DFT results

We ran ωB97M-V//r2SCAN+rVV10 on the reaction Zr* + 4 F* + 4 Hacac(g) → Zr vacancy + Zr(acac)4(g) + 4 HF(g) at a top Zr atom (originally bonded to 6 F) on (100) crystal plane of beta-phase ZrF₄, as a surface (1.54 nm² supercell) (remark: r2SCAN+rVV10 missed its lab check on which materials etch) and found that its overall ΔE per removed atom is 3.22 eV.
When the reaction Pd* + 2 Cl* + 2 NH3(g) → Pd vacancy + PdCl2(NH3)2(g) at a top Pd atom (originally bonded to 4 Cl) on α-PdCl₂(110) (1.55 nm² supercell) is calculated with r2SCAN+rVV10 (remark: not checked against measurements), the overall ΔE per removed atom is 1.49 eV.
When the reaction Ga* + 3 F* + Hhfac(g) → Ga vacancy + GaF2(hfac)(g) + HF(g) at a top Ga atom (originally bonded to 5 F) on amorphous GaF₃ (1.39 nm² supercell) is calculated with HSE06-D3(BJ)//r2SCAN+rVV10 (remark: r2SCAN+rVV10 missed its lab check on which materials etch; one site of one small amorphous model), the overall ΔE per removed atom is 1.96 eV.
We ran HSE06-D3(BJ)//r2SCAN+rVV10 on the reaction Al* + 3 F* + 2 C2H6(g) → AlF(C2H5)2(g) + 2 HF(g) at the added Al atom (originally bonded to 5 F) on α-AlF₃(01-12) with one extra AlF₃ formula unit (1.92 nm² supercell) (remark: r2SCAN+rVV10 missed its lab check on which materials etch) and found that its overall ΔE per removed atom is 6.94 eV.